First-principles data

Calculations on F diffusion along the Σ9 (114)[1-10] symmetric tilt grain boundary in fcc Rh with r2SCAN meta-GGA (remark: this method missed its lab check) yield a vacancy-mediated migration barrier of substitutional F on Rh sites along [1-10], as an F–vacancy pair of 1.64 eV, a vacancy-mediated migration barrier of substitutional F on Rh sites along [22-1], as an F–vacancy pair of 1.93 eV, an interstitial F migration energy along [1-10] of 0.63 eV and an interstitial F migration energy along [22-1] of 1.93 eV.
With RPBE, we obtain for in-plane F diffusion at the Rh(111)/TiN(111) coincidence interface (N-terminated TiN) (16:13 supercell match, relative rotation 13.9°, with the strain (-0.4% and -0.4%) applied to TiN) (remark: the same calculation in r2SCAN missed its lab check; an idealized interface) a vacancy-mediated migration barrier of substitutional F on Rh sites along [-101], as an F–vacancy pair of 1.66 eV and a vacancy-mediated migration barrier of substitutional F on Rh sites along [1-21], as an F–vacancy pair of 1.66 eV.